Calculated properties

Q: What does HSE06 give for FLaO3Te (P-1, triclinic)?
A: The theoretical smallest direct gap is 5.170 eV.

Q: What does mBJ give for ordered Cd0.5Zn0.5In2O4 (R3m, rhombohedral)?
A: The theoretical smallest direct gap is 2.183 eV.

Q: What does HSE06 give for Hg3SbI3 (Pm)?
A: The theoretical smallest direct gap is 0.860 eV.

Q: What does MS2 give for BaInP (P3m1, trigonal)?
A: The theoretical smallest direct gap is 0.752 eV.